First-principles data

According to HISS, a P substitutional on Si complexed with an interstitial H atom (P_Si–H_i) in β-Si3N4 (total spin moment of 0 μB in the 0 charge state and 1 μB in the -1 charge state) (remark: it has rearranged away from the named sites; one charge is never the lowest (negative U); such values missed their lab check) has a Franck–Condon shift dFC in charge state 0, from the geometry of charge state -1 of 2.29 eV, a Huang-Rhys parameter for charge state 0, from the relaxed geometry of charge state -1 of 32, an effective vibrational energy ħΩ of the charge 0 state along the 0/-1 configuration coordinate of 69 meV, an effective vibrational energy ħΩ of the charge -1 state along the 0/-1 configuration coordinate of 37 meV and an emission linewidth at 0 K for hole capture by the -1 charge state of 0.63 eV. According to HISS, a Cr substitutional on Hf (Cr_Hf) in monoclinic HfO2 (total spin moment of 1 μB in the +1 charge state and 2 μB in the 0 charge state) (remark: such values missed their lab check) has a Franck–Condon shift dFC in charge state +1, from the geometry of charge state 0 of 1.09 eV, a Huang-Rhys parameter for charge state +1, from the relaxed geometry of charge state 0 of 30, an effective vibrational energy ħΩ of the charge +1 state along the +1/0 configuration coordinate of 30 meV, a Franck–Condon shift dFC in charge state 0, from the geometry of charge state +1 of 1.44 eV, a Huang-Rhys parameter for charge state 0, from the relaxed geometry of charge state +1 of 43 and an effective vibrational energy ħΩ of the charge 0 state along the +1/0 configuration coordinate of 29 meV. According to DD-r2SCAN, a substitutional Au impurity complexed with a substitutional Te impurity (Au_Si–Te_Si) in Si (total spin moment of 2 μB in the +1 charge state and 1 μB in the 0 charge state) (remark: the spin is unsure; such values missed their lab check) has a Franck–Condon shift dFC in charge state +1, from the geometry of charge state 0 of 0.16 eV, a Huang-Rhys parameter for charge state +1, from the relaxed geometry of charge state 0 of 11, an effective vibrational energy ħΩ of the charge +1 state along the +1/0 configuration coordinate of 15 meV, a Franck–Condon shift dFC in charge state 0, from the geometry of charge state +1 of 0.15 eV, a Huang-Rhys parameter for charge state 0, from the relaxed geometry of charge state +1 of 11 and an effective vibrational energy ħΩ of the charge 0 state along the +1/0 configuration coordinate of 14 meV. According to HSE06, a Ga substitutional on Si complexed with a C vacancy (Ga_Si–V_C) in 4H-SiC (Si at the h site, C at the k site, total moment 1 μB for q = 0 and 0 μB for q = -1, metastable geometry for q = 0) (remark: such values missed their lab check) has a Franck–Condon shift dFC in charge state 0, from the geometry of charge state -1 of 0.64 eV, a Huang-Rhys parameter for charge state 0, from the relaxed geometry of charge state -1 of 19, an effective vibrational energy ħΩ of the charge 0 state along the 0/-1 configuration coordinate of 29 meV, a Franck–Condon shift dFC in charge state -1, from the geometry of charge state 0 of 0.58 eV, a Huang-Rhys parameter for charge state -1, from the relaxed geometry of charge state 0 of 15 and an effective vibrational energy ħΩ of the charge -1 state along the 0/-1 configuration coordinate of 34 meV. At the r²SCAN level, a Cr substitutional on Ga (Cr_Ga) in GaN (total spin moment of 3 μB in the 0 charge state and 4 μB in the -1 charge state) (remark: one charge would lose its carrier to a band; such values missed their lab check) shows a Franck–Condon shift dFC in charge state 0, from the geometry of charge state -1 of 0.60 eV, a Huang-Rhys parameter for charge state 0, from the relaxed geometry of charge state -1 of 10, an effective vibrational energy ħΩ of the charge 0 state along the 0/-1 configuration coordinate of 52 meV, a Franck–Condon shift dFC in charge state -1, from the geometry of charge state 0 of 0.49 eV, a Huang-Rhys parameter for charge state -1, from the relaxed geometry of charge state 0 of 9.0 and an effective vibrational energy ħΩ of the charge -1 state along the 0/-1 configuration coordinate of 47 meV. At the r²SCAN level, interstitial Ir in α-quartz SiO2 (P3221) (net spin 1 μB at charge +2 and 2 μB at charge +1, in a metastable form at charge +1) (remark: a lower electronic state was found; such values missed their lab check) shows a Franck–Condon shift dFC in charge state +2, from the geometry of charge state +1 of 1.41 eV, a Huang-Rhys parameter for charge state +2, from the relaxed geometry of charge state +1 of 53, an effective vibrational energy ħΩ of the charge +2 state along the +2/+1 configuration coordinate of 22 meV, a Franck–Condon shift dFC in charge state +1, from the geometry of charge state +2 of 1.90 eV, a Huang-Rhys parameter for charge state +1, from the relaxed geometry of charge state +2 of 100 and an effective vibrational energy ħΩ of the charge +1 state along the +2/+1 configuration coordinate of 16 meV.